Simulation summary

PET-OMat-S (machine-learned potential) gives HfVSiGe (space group Pmm2) a formation energy of -0.3 eV/atom.
r2SCAN predicts that VNb2GeSi5 (space group I4mm) has a formation energy of -0.3 eV/atom.